compound, symmetry, method, Re(ε) at 633 nm, dielectric loss factor ε″ at 633 nm wavelength
Mg2PdSn, P63/mmc, DFT (r2SCAN), -2.0, 27
ZrRh7, Fm-3m, DFT (r2SCAN), -23, 23
Ca₂Pd₅Ga₂Al, No. 127, DFT (r2SCAN), -9.4, 12
Ti₄Co₃Rh, No. 166, DFT (r2SCAN), 12, 19
Zr₂Ti₂C₃, No. 12, DFT (r2SCAN), 7.4, 14
Sr₂Pd₄AuBi₃, No. 115, r²SCAN+rVV10, -3.4, 14
Sc₃Zn₃O, No. 227, DFT (r2SCAN), -4.6, 16
ordered Sr₀.₅Ca₀.₅Ag, No. 123, DFT (r2SCAN), -2.2, 9.5